First-principles data

| Compound | Symmetry | System | Theory | Volume [A^3/atom] |
|---|---|---|---|---|
| ordered Sn2.5Si0.5C | R3m | - | r2SCAN | 23 |
| Zn4HfSn3O12 | P-1 | - | PBEsol | 11 |
| Sc4TiVNi6 intermetallic | C2/m | at 10 GPa | HISS | 14 |
| Ba2NbSnO6 (barium niobium tin oxide) | Fm-3m | - | SCAN+rVV10 | 15 |